{"compound": "amorphous InGaZnO4 generated with a cooling rate of 270 K/ps", "system": "hydroxyl's H at interstitial H (charge +1)", "method": "HSE06 on r2SCAN geometries", "remark": "such values missed their lab check, which had only other elements; a learned potential made the glass; some sites include a lasting rearrangement of the glass", "²H C_Q magnitude (mean of 36 sites) [MHz]": 0.249, "smallest ²H NMR quadrupolar coupling magnitude C_Q in a set of 36 sites [MHz]": 0.129, "largest ²H NMR quadrupolar coupling magnitude C_Q in a set of 36 sites [MHz]": 0.309, "spread (1 s.d.) in the absolute value of the nuclear quadrupole coupling constant C_Q of ²H among 36 sites [MHz]": 0.047, "mean magnitude of the ²H quadrupolar coupling constant C_Q over the 7 sites whose O is bonded to 2 In and 1 Zn [MHz]": 0.257}
{"compound": "amorphous In-Ga-Zn oxide (In:Ga:Zn = 1:2:1)", "system": "H on metal at an O vacancy holding one H (charge -1; with two electrons trapped on metals)", "method": "HSE06 on r2SCAN geometries", "remark": "such values missed their lab check, which had only other elements; a learned potential made the glass; some sites may ionize in a larger cell; some sites aren't minima in HSE06; some sites include a lasting rearrangement of the glass; most sites are probably less stable than at charge +1", "²H C_Q magnitude (mean of 28 sites) [MHz]": 0.070, "smallest ²H NMR quadrupolar coupling magnitude C_Q in a set of 28 sites [MHz]": 0.030, "largest ²H NMR quadrupolar coupling magnitude C_Q in a set of 28 sites [MHz]": 0.092, "spread (1 s.d.) in the absolute value of the nuclear quadrupole coupling constant C_Q of ²H among 28 sites [MHz]": 0.016, "size of the quadrupole coupling C_Q of ²H, mean over the 4 sites where it's bonded to 1 Ga [MHz]": 0.078, "size of the quadrupole coupling C_Q of ²H, mean over the 5 sites where it's bonded to 2 Ga [MHz]": 0.080}
{"compound": "In-Ga-O in the amorphous phase (In:Ga at. ratio 2:1)", "system": "H on metal at an O vacancy holding one H (charge +1)", "method": "HSE06 on r2SCAN geometries", "remark": "such values missed their lab check, which had only other elements; a learned potential made the glass; some sites aren't minima in HSE06; some sites include a lasting rearrangement of the glass", "size of the quadrupole coupling C_Q of ²H, mean over the 5 sites where it's bonded to 3 In [MHz]": 0.037, "mean absolute value of C_Q(H-2) over the 8 sites bonded to 1 In plus 1 Ga [MHz]": 0.063}
{"compound": "a-InGaZnO (In:Ga:Zn = 1:1:4)", "system": "hydroxyl's H at interstitial H (charge +1)", "method": "HSE06 on r2SCAN geometries", "remark": "such values missed their lab check, which had only other elements; a learned potential made the glass; most sites include a lasting rearrangement of the glass", "²H C_Q magnitude (mean of 23 sites) [MHz]": 0.226, "smallest ²H NMR quadrupolar coupling magnitude C_Q in a set of 23 sites [MHz]": 0.165, "largest ²H NMR quadrupolar coupling magnitude C_Q in a set of 23 sites [MHz]": 0.298, "spread (1 s.d.) in the absolute value of the nuclear quadrupole coupling constant C_Q of ²H among 23 sites [MHz]": 0.036, "mean magnitude of the ²H quadrupolar coupling constant C_Q over the 4 sites whose O is bonded to 1 Ga and 2 Zn [MHz]": 0.207, "mean magnitude of the ²H quadrupolar coupling constant C_Q over the 6 sites whose O is bonded to 1 In and 2 Zn [MHz]": 0.218}